Simulation summary

| crystal | symmetry | system | theory | ω at 50% κ$_{ph}$ accumulation [cm-1] | ω at 90% κ$_{ph}$ accumulation [cm-1] |
|---|---|---|---|---|---|
| tetragonal Fe$_{5}$SiB$_{2}$ | I4/mcm, no. 140 | at 300 K | r2SCAN | 106 | 220 |